Computed values

compound	space group	system	theory	remark	result
pyrochlore bismuth iridate	-	dilute Au solute	r2SCAN meta-GGA	it replaces Bi; with a chemical potential of -1.61 eV for the replaced atom	ΔH_sol (elemental solute reference) 0.74 eV
Mg2Sn2AsP3	C2	(100) surface, ending in half a plane of AsP over MgSn, from the bulk band edges	HSE06 hybrid DFT	-	VBM depth below vacuum 5.79 eV
BeTe	F-43m	interstitial Cu	r2SCAN with HSE06 band edges	further charges may be stable	number of unpaired electrons (q = +1) 0.00; number of unpaired electrons (q = 0) 1
KSi₂P₃(110) surface	C2/c, No. 15	terminated by 2 P, with 2 Si beneath	r2SCAN meta-GGA	-	occupied surface-state energy referenced to the valence band top 1.09 eV; average surface stress (fxx + fyy)/2 (positive in tension) 0.7 N/m